Computed values

formula, space group, system, functional, remark, result
double perovskite Sr2AlNbO6, -, "Be_{Al}, 1/4 substitution", r2SCAN+rVV10, -, substitution energy 5.03 eV
MgC2, P42/mnm, "(100) surface, 15.7 Å film", PET-OMAD-S (machine-learned potential), -, surface energy 1.16 J/m2
SnGe2, I4_1/amd, "(001)-oriented surface, hydrogen-terminated film, 9.0 Å thick", PBEsol, -, surface energy relative to the bulk and H2 molecules 0.458 J/m²
ordered W0.4Mo0.6S2, Cm, -, vdW-DF-cx, doubtful, mean electron effective mass 0.66 m_e